First-principles data

Sr3Cu2Sn7 (P2/m), neutral Vac_Sn defect (site 3 of 4), 24-atom cell, chemical potentials of the pure elements | HSE06 (remark: doubtful: it includes the strain energy of another functional's geometry) | E_f: 0.8 eV
Zr2CoNiSb2(110) (I-42d), 6.4-Å-thick slab | HISS | work function Φ: 3.9 eV
Ni5Si (Pmmn) | PBEsol | wavenumber of the lowest-lying optical phonon at the Brillouin zone centre (negative if imaginary): 77.15 cm⁻¹
Y2CuTe (P2_1/m) | r2SCAN | electronic DOS in a window of about ±0.4 eV centered on the Fermi energy: 0.652 states/eV per atom
Pt2Au2Cu3(010) (P-1), 10.7-Å-thick slab | r2SCAN+SOC | work function Φ: 5.2 eV
Ca6NbO8 (Fm-3m) | TM | electronic DOS in a window of about ±0.4 eV centered on the Fermi energy: 0.387 states/eV per atom
MgPt5P (P4/mmm), Pb_Mg defect, substituted fraction x = 1/4 | SCAN (remark: doubtful: it includes the strain energy of another functional's geometry) | substitutional energy: 3.1 eV
LaMn6Sn4Ge2(10-11) (P6/mmm), 12.2-Å-thick slab | r2SCAN (remark: doubtful) | work function Φ: 4.3 eV
In3Al2SbAs4 (Cm) | evGW0@r2SCAN | calculated electronic band gap: 1.1 eV
Zn2GeSe4 (I-42d) | HSE06 | heat of formation: -0.5 eV/atom
BaPbAl4S8 (P422) | r2SCAN0 | calculated electronic band gap: 5.0 eV
PtTe5 (Cmmm) | HSE06 (remark: doubtful: it includes the strain energy of another functional's geometry) | heat of formation: -0.2 eV/atom